1. sanbornite (barium disilicate), aluminum substitutional on silicon: r2SCAN with HSE06 band edges FWHM at 300 K of the luminescence from electron capture by a centre of charge 0 0.78 eV
2. TiSnO₄ (I4₁md), interstitial oxygen: r2SCAN with HSE06 band edges (remark: further charges may be stable) emission bandwidth at 300 K for hole capture by a center of charge -2 0.67 eV